Computed values

## zinc-blende ZnSe, In substituting for Zn next to Cl substituting for Se, charge 0, atom: Se with 3 Zn at 2.43 to 2.45 Å and 1 In at 2.72 Å, 2.7 Å from the defect
PBEsol ΔSCF on r2SCAN geometries results
remark: such values missed their lab check, which had only other elements
core-level Se 3d binding-energy shift (relative to the perfect crystal): -0.24 eV